DFT results

According to transition-state theory on rev-vdW-DF2//r2SCAN+rVV10, the reaction O-Si(OH)(OEt)2* + H2O → O-Si(OH)2(OEt)* + EtOH (co-reactant's ligand exchange; following O-H* + Si(OEt)4 → O-Si(OEt)3* + EtOH and then O-Si(OEt)3* + H2O → O-Si(OH)(OEt)2* + EtOH; the grafted Si is bonded to one O of the surface) on α-cristobalite SiO2(101) with 4.9 single silanols per nm² (1.63 nm² cell) (remark: r2SCAN+rVV10 missed its lab check on barriers; a higher saddle may lie on the way) has a base-10 log of the elementary-step rate constant, in s⁻¹, from the adsorbed initial state at 300 °C of 2.2 and a base-10 log of the elementary-step rate constant, in s⁻¹, from the adsorbed initial state at 400 °C of 3.6.